Calculated properties

compound  space group  case  experiment  method  remark  result
Fe3Si4 (001) surface  #12  13.3 Å thick layer  -  hybrid DFT (HSE06)  -  DOS within ~0.2 eV of E_F 0.191 states/eV per atom; near-E_F spin polarization 9.53 %; largest local magnetic moment (spin contribution) 2.521 μB
Sc2Rh6B  #225  neutral Rh_Sc, 36-atom host supercell, chemical potentials taken from the elemental phases  -  SCAN+rVV10  doubtful: it includes the strain energy of another functional's geometry  energy of formation 4.00 eV
V3B4  C2/m  -  V3B4 (D7b, orthorhombic, Immm): density 5.44 g/cm³ (calculated from the unit cell)  DFT (r2SCAN)  -  lattice parameter along the a axis 4.238 angstrom; unit-cell parameter b 13.16 angstrom; lattice parameter c 2.967 angstrom; density 5.514 g/cm³; nearest-neighbor distance averaged over all atoms 1.951 angstrom; average bond length from V to its 7 closest atoms 2.249 angstrom
Fe3Co5  #156  -  -  DFT (r2SCAN)  -  DOS within ~0.4 eV of E_F 0.856 states/eV per atom; near-E_F spin polarization -69.98 %; largest local magnetic moment (spin contribution) 2.840 μB